| Compound | System | Method | Remark | Result |
|---|---|---|---|---|
| wurtzite aluminum nitride | Ti–Ge defect pair (Ti_Al–Ge_Al), charge -1, spin 1/2, about Cs symmetry, nucleus: Al with 4 N at 1.88 to 1.90 Å, 3.05 Å from the atom with the most spin, mean of 2 alike | r²SCAN on HSE06 geometries | - | quadrupole coupling constant CQ(²⁷Al) 2.23 MHz; local spin population from Voronoi analysis 0.009 electrons |
| In-site-doped In2O3 (Ia-3) with [Mo]/([Mo] + [In]) = 3.12% (9.5×10²⁰ cm⁻³) | dopants: neutral and periodic, site neighbors: 6 O, lattice: undoped r2SCAN, site symmetry: -3, SOC: off | HSE06 on r²SCAN geometries | not checked against measurements; another form is close in energy, and other methods may prefer it | calculated mean energy of the majority-spin in-gap impurity band above the valence band maximum 2.43 eV; calculated energy of the in-gap impurity band bottom in the majority-spin channel with respect to the valence band edge 2.34 eV; calculated in-gap impurity band (IB) upper edge for majority spin (VBM = 0) 2.47 eV; filling fraction of the dopant-induced majority-spin band in the gap 100 %; Mo character of the majority-spin in-gap impurity band 78 %; weight on the first coordination shell of Mo of the majority-spin impurity band (IB) within the bandgap 11 % |
| H-terminated Si(100)-(2×1) with one H per dimer atom | reaction Si-H* + Sn(iPr)(NMe2)3 → Si-Sn(iPr)(NMe2)2* + HNMe2 (ligand exchange on a hydrogen-ended surface), 1.18 nm² surface cell | rev-vdW-DF2//r²SCAN+rVV10 | not checked against measurements; includes a rearrangement after desorption | E_des of the gas-phase product -0.27 eV |
| thermal ALD of CoAl on Al/Co-terminated CoAl(110) from Co(EtCp)2, then AlI3, then H2 | doses: 10 Pa for 2 s then 100 Pa for 10 s then 100 Pa for 10 s, with 5 s purges | a mean-field microkinetic model on r²SCAN+rVV10//rev-vdW-DF2 (worse than guessing on published processes) | this model missed its lab check; the model has no sink for the precursor's carbon, so any that stays limits growth; the slab's lower magnetic state isn't used; no growth of CoAl; that may be false, as this functional puts deposition too far uphill | net growth per cycle (GPC) of Al at 100 °C 0.0060 atoms/nm²; net growth per cycle (GPC) of Co at 100 °C 0.0061 atoms/nm²; net growth per cycle (GPC) of Co at 200 °C 0.00 atoms/nm² |